We ran rev-vdW-DF2 on the reaction Ru(C2H5)Cp(CO)2* + O* → Ru(C2H5)Cp(CO)* + CO2* on Ru(0001) precovered with 7.5 O per nm² (1.59 nm² cell) (remark: the barrier may be too low, as DFT didn't follow the whole path) and found that its Ru-C separation at the saddle point for the dissociating bond is 3.01 Å, its transition-state C–O distance for the bond being formed is 1.75 Å, its magnitude of the imaginary frequency at the transition state in the rigid-slab approximation is 451 cm⁻¹, its net atomic Bader charges summed over the adsorbate in the transition state is -0.69 e and its zero-point vibrational energy correction to the forward reaction barrier is -0.06 eV.